First-principles data

With rVV10, we obtain for Ga$_3$In$_3$SeS$_2$Te$_3$ (space group P1) (remark: without LO-TO splitting) a highest Γ-point phonon frequency of 272 1/cm.